Simulation summary

Calculations on LaNi in Cmcm with r²SCAN, harmonic yield a lowest Γ-point optical phonon frequency (r2SCAN, negative if imaginary) of 68 cm^-1, an ω_max(Γ) (r2SCAN, no LO-TO splitting) of 122 cm^-1, a minimum r2SCAN phonon frequency at cell-doubling zone-boundary points (negative if imaginary) of 33 cm^-1, a frequency of the most unstable phonon mode from r2SCAN (negative, or 0 if all modes are stable) of 0 cm^-1, a maximum phonon energy ħω_max (r²SCAN) of 150 cm^-1 and an average phonon frequency ⟨ω⟩ calculated with r2SCAN of 88 cm^-1.